Calculations on a Sr₄Ag(010) slab (space group Fdd2, No. 43) (3.8 Å thick) with HSE06 (remark: doubtful: it includes the strain energy of another functional's geometry) yield a surface energy σ of 0.50 J m⁻².
Calculations on the (0001) surface of Ta3W (space group R-3m) (3.8 Å film) with PBEsol yield an electron work function of 3.87 eV.
With r²SCAN+SOC, we obtain for the (010) surface of CaYAgS3 (space group P21/m) (7.8 Å film) an E_vac − E_CBM of 3.18 eV.
With optB88-vdW, we obtain for Lu₄ZrTi₃O₁₄ (space group R3̄m, No. 166) (remark: doubtful: it includes the strain energy of another functional's geometry) an energy of mixing ΔE_mix (reference states: Lu₂Ti₂O₇ and Lu₂Zr₂O₇, both in space group Fd3̄m) of 0.720 meV per atom.
Calculations on a CaAuBi₂(101) slab (space group P4/nmm, No. 129) (12.6 Å thick) with PET-MAD-S 1.6 (machine-learned potential) yield a surface energy σ of 0.45 J m⁻².
Calculations on Al at the Sn position (AlSn) in Sr₂CaSnTe₄ (space group P2/m, No. 10) (on 1 of 4 sublattice sites) with r2SCAN yield a total spin magnetic moment of the cell of 1 μB and a largest local spin magnetic moment μ_spin of 0.402 μB.
With PBEsol, we obtain for a neutral Sr vacancy defect (VSr) in SrYPt₂Ga₂ (space group C2/m, No. 12) (pure-element reservoirs, 24-atom supercell) a ΔEf of 3.52 eV.
With HSE06, we obtain for a MnAg₃S₄(100) slab (space group I4̄2m, No. 121) (11.2 Å thick) a density of states within about 0.2 eV of the Fermi energy of 0.200 states/eV per atom, a spin polarization near the Fermi level of 99.34 % and a largest local spin magnetic moment μ_spin of 3.441 μB.
With PBEsol, we obtain for VCrFe (space group P4/nmm) a density of states within about 0.2 eV of the Fermi energy of 0.673 states/eV per atom, a spin polarization near the Fermi level of -1.03 % and a largest local spin magnetic moment μ_spin of 1.760 μB.
Calculations on a Ba₂SrMg(110) slab (space group P4mm, No. 99) (12.0 Å thick) with BEEF-vdW (remark: doubtful) yield a density of states within about 0.2 eV of the Fermi energy of 1.472 states/eV per atom.
With PBEsol, we obtain for the (110) surface of YbGa (space group Pm-3m) (7.5 Å film) (remark: doubtful: two programs disagree under PBEsol) a density of states within about 0.2 eV of the Fermi energy of 0.643 states/eV per atom.
Calculations on Mg substituting for Hf in HfO2 (space group Pca21) (1 in 8) with HSE06 yield a calculated maximum bandgap in the neighbourhood of the Fermi energy of 4.109 eV, a calculated ε(lowest unoccupied) − ε(highest occupied) of 1.395 eV, a total spin magnetic moment of the cell of 2 μB and a largest local spin magnetic moment μ_spin of 0.662 μB. As measured, undoped HfO2 (phase not stated) has a band gap of 5.5 eV.
Calculations on LiNbO3-type ZnSnO3 (space group R3c) with LC-ωPBE yield a calculated maximum bandgap in the neighbourhood of the Fermi energy of 8.489 eV and a calculated ε(lowest unoccupied) − ε(highest occupied) of 8.489 eV. As measured, ZnSnO3 (R3c) has a band gap of 3.4 eV.
With r2SCAN, we obtain for Ta at the Ti position (TaTi) (site 2 of 2) in TiSi₃C₄ (space group P3m1, No. 156) (x_Ta = 25%) (remark: doubtful) a total spin magnetic moment of the cell of 0.469 μB and a largest local spin magnetic moment μ_spin of 0.094 μB.
With vdW-DF2, we obtain for Pb₃Mn₃P₂TeO₁₄ (space group P321, No. 150) (remark: not the ground state) a largest local spin magnetic moment μ_spin of 4.396 μB.
With r²SCAN+D3(BJ), we obtain for As at the N position (AsN) in In₆NP₅ (space group P3m1, No. 156) (on 1 of 4 sublattice sites) an energy of substitution of -1.93 eV.
Calculations on LaY2Ni4Zn2 (space group C2/m) with HSEsol yield a calculated bandgap energy of 0.00 eV.
Calculations on In at the Cd position (InCd) (next to 4 Te) in Cd₄ZnSeTe₄ (space group I4̄m2, No. 119) (on 1 of 20 sublattice sites) with PBEsol yield a calculated maximum bandgap in the neighbourhood of the Fermi energy of 0.478 eV and a calculated ε(lowest unoccupied) − ε(highest occupied) of 0.000 eV.
Calculations on Ge at the As position (GeAs) in YFe₄As₂ (space group P4₂/mnm, No. 136) (on 1 of 8 sublattice sites) with LDA (remark: doubtful) yield a total spin magnetic moment of the cell of 27.65 μB.
Calculations on Pb₂Cd₂SnSe₅ (space group R3̄m, No. 166) with HSE06 (remark: doubtful: it includes the strain energy of another functional's geometry) yield a formation enthalpy of -0.56 eV/atom.
With PBEsol, we obtain for Sr₂TeH₂ (space group C2/m, No. 12) (remark: doubtful: it relaxed to a cell whose proportions differ from the given one's by over 8%) a mh* (harmonic average over directions) of 0.595 m_e.
With LDA, we obtain for a ZrTi₄Mn(110) slab (space group C2/m, No. 12) (7.8 Å thick) (remark: doubtful: the cells may differ in a second way, such as a distortion that only some of them made, so their differences needn't come from the stated change) an electron work function of 3.93 eV.
With PBEsol, we obtain for a Hf₂VPt(110) slab (space group P4/mmm, No. 123) (6.9 Å thick) (remark: doubtful) an electron work function of 4.19 eV.
With r2SCAN, we obtain for a neutral Ni interstitial in BaNi4Au8 (space group I4/mmm) (26-atom cell) a largest host-atom relaxation distance of 1.026 Å.